With PBEsol+D3(BJ), we obtain for SrNa2SeS in #12 (remark: doubtful: it includes the strain energy of another functional's geometry) an alloy formation enthalpy from the P-3m1 parent compounds SrNa2S2 and SrNa2Se2 of 6.255 meV atom⁻¹.